Simulation summary

- ZrTi2Ir3 (space group P4/mmm): DFT (r2SCAN) average Zr Bader charge 1.50 e, average Ti Bader charge 1.58 e, average Ir Bader charge -1.55 e
- NaAgCl3 (space group R-3c): DFT (r2SCAN) average Na Bader charge 0.91 e, average Ag Bader charge 0.84 e, average Cl Bader charge -0.58 e
- Li2PbO3 (space group C2/c): DFT (r2SCAN) average Li Bader charge 0.91 e, average Pb Bader charge 2.09 e, average O Bader charge -1.30 e
- La2AlN3 (space group C2/c): DFT (r2SCAN) average La Bader charge 1.85 e, average Al Bader charge 2.45 e, average N Bader charge -2.05 e
- Ca3Au8Al3 (space group C2/m): DFT (r2SCAN) average Ca Bader charge 1.47 e, average Au Bader charge -1.24 e, average Al Bader charge 1.85 e
- MgPtZn (space group Cmcm): DFT (r2SCAN) average Mg Bader charge 1.60 e, average Pt Bader charge -1.85 e, average Zn Bader charge 0.24 e
- BaSr2F6 (space group I4/mmm): DFT (r2SCAN) average Ba Bader charge 1.70 e, average Sr Bader charge 1.73 e, average F Bader charge -0.86 e
- AgMnSnSe4 (space group Imma): DFT (r2SCAN) average Ag Bader charge 0.35 e, average Mn Bader charge 1.20 e, average Sn Bader charge 1.36 e, average Se Bader charge -0.73 e
- Pd3Zn2Al (space group Cmmm): DFT (r2SCAN) average Pd Bader charge -0.94 e, average Zn Bader charge 0.46 e, average Al Bader charge 1.89 e
- Ti2RhPt9 (space group P4/mmm): DFT (r2SCAN) average Ti Bader charge 1.69 e, average Rh Bader charge 0.21 e, average Pt Bader charge -0.40 e
- inverse perovskite Nd3SnN: r²SCAN+rVV10 average Nd Bader charge 1.30 e, average Sn Bader charge -1.98 e, average N Bader charge -1.90 e
- Hg3SeS (space group P21/m): r²SCAN+rVV10 average Hg Bader charge 0.32 e, average Se Bader charge -0.39 e, average S Bader charge -0.57 e
- YPdPt4 (space group P-6m2): DFT (r2SCAN) average Y Bader charge 1.97 e, average Pd Bader charge -0.23 e, average Pt Bader charge -0.44 e
- CaNiAs2 (space group I-4m2): DFT (r2SCAN) average Ca Bader charge 1.41 e, average Ni Bader charge -0.12 e, average As Bader charge -0.64 e
- BaSr2MoN4 (space group Pmn2_1): DFT (r2SCAN) average Ba Bader charge 1.40 e, average Sr Bader charge 1.48 e, average Mo Bader charge 2.16 e, average N Bader charge -1.63 e
- CsMoH2Br8 (space group P-1): r²SCAN+U+rVV10 average Cs Bader charge 0.86 e, average Mo Bader charge 1.82 e, average H Bader charge 0.21 e, average Br Bader charge -0.39 e
- RuGe (space group Pnma): DFT (r2SCAN) average Ru Bader charge -0.26 e, average Ge Bader charge 0.26 e
- La3Ge3Cl2 (space group C2/m): r²SCAN+rVV10 average La Bader charge 1.57 e, average Ge Bader charge -1.03 e, average Cl Bader charge -0.81 e
- NbVPt2 (space group P4/mmm): DFT (r2SCAN) average Nb Bader charge 1.20 e, average V Bader charge 1.02 e, average Pt Bader charge -1.11 e
- elpasolite Cs2KInF6: DFT (r2SCAN) average Cs Bader charge 0.92 e, average K Bader charge 0.89 e, average In Bader charge 2.17 e, average F Bader charge -0.82 e
- Mo2AlSi3 (space group P1): DFT (r2SCAN) average Mo Bader charge -0.26 e, average Al Bader charge 1.80 e, average Si Bader charge -0.43 e
- MgRhSn (space group F-43m): DFT (r2SCAN) average Mg Bader charge 1.56 e, average Rh Bader charge -1.66 e, average Sn Bader charge 0.09 e
- La2Pt3InGa4 (space group P-4m2): DFT (r2SCAN) average La Bader charge 1.63 e, average Pt Bader charge -1.44 e, average In Bader charge 0.12 e, average Ga Bader charge 0.24 e
- C17H12ClNO (space group P-1): r²SCAN+rVV10 average C Bader charge 0.09 e, average H Bader charge 0.11 e, average O Bader charge -1.25 e, average N Bader charge -1.34 e, average Cl Bader charge -0.27 e
- HfRh2Ag (space group P4/mmm): DFT (r2SCAN) average Hf Bader charge 1.76 e, average Rh Bader charge -0.74 e, average Ag Bader charge -0.29 e
- W2MoTe4S2 (space group P3m1): r²SCAN+rVV10 average W Bader charge 1.10 e, average Mo Bader charge 0.63 e, average Te Bader charge -0.32 e, average S Bader charge -0.78 e
- Ag4Bi2O5 (space group Pnna): DFT (r2SCAN) average Ag Bader charge 0.52 e, average Bi Bader charge 1.80 e, average O Bader charge -1.14 e
- K3Tl(SeO4)2 (space group P-3m1): DFT (r2SCAN) average K Bader charge 0.89 e, average Tl Bader charge 0.85 e, average Se Bader charge 2.93 e, average O Bader charge -1.17 e
- Ba2Ga4AlGe3 (space group P-4m2): DFT (r2SCAN) average Ba Bader charge 1.25 e, average Ga Bader charge -0.28 e, average Al Bader charge 0.61 e, average Ge Bader charge -0.66 e
- Nd3Co3Ga (space group Cmcm): DFT (r2SCAN) average Nd Bader charge 1.16 e, average Co Bader charge -0.92 e, average Ga Bader charge -0.70 e
- Zr2NiAl2 (space group C2/c): DFT (r2SCAN) average Zr Bader charge 1.21 e, average Ni Bader charge -2.41 e, average Al Bader charge 0.00 e
- La2RhAgIn (space group P21/m): DFT (r2SCAN) average La Bader charge 1.35 e, average Rh Bader charge -1.34 e, average Ag Bader charge -1.11 e, average In Bader charge -0.24 e